DFT results

crystal & symmetry & case & measured & theory & remark & result \\
\hline
ordered PbGe$_{0.25}$Sn$_{0.75}$ & No. 8 & - & - & PBEsol & - & volume 36.3 Å³/atom \\
ordered SnS$_{1.5}$Se$_{0.5}$ & No. 156 & under 0.5 GPa & - & PBE+D3(BJ) & doubtful & mean electronic relative permittivity 9.420 \\
Zr3Si3N8 & R3 & - & - & PET-OMat-S (machine-learned potential) & - & elastic constant C44 81.13 GPa; Poisson's ratio (Hill average) 0.287; longitudinal speed of sound in a polycrystal 7.277 km/s; transverse speed of sound in a polycrystal 3.975 km/s; elastic Debye temperature 575.8 K \\
CsKGe2Br6 & Pm & -2% uniaxial strain along [100] & - & r²SCAN+D3(BJ) & - & energy relative to the unstrained cell 1.019 meV/atom; uniaxial stress, positive in tension -0.450 GPa \\
wurtzite gallium nitride & No. 186 & +2.4% uniaxial deformation along [1$\bar{1}$00] & - & PBE & - & energy relative to the unstrained cell 5.614 meV/atom; uniaxial stress, positive in tension 6.417 GPa \\
Cs2ZnS2O6 & R-3m & - & - & PBEsol & - & shear modulus (Hill average) 19.84 GPa; Young's modulus (Hill average) 49.33 GPa; elastic constant C11 108.5 GPa; elastic constant C12 52.78 GPa; elastic constant C13 16.60 GPa \\
rhombohedral barium titanate & - & -1% uniaxial deformation along [0001] & - & rigid-ion Morse (force field) & doubtful & energy relative to the unstrained cell 1.248 meV/atom; uniaxial stress, positive in tension -3.130 GPa \\
15R-silicon carbide & No. 160 & under biaxial strain of -0.5% in the (0001) plane & unstrained SiC (6H, P63mc): hole mass = 1 m_e (single overall value) & PBEsol & - & hole mass (harmonic mean over directions) 0.724 m_e; energy relative to the unstrained cell 0.975 meV/atom; mean in-plane stress, positive in tension -3.047 GPa \\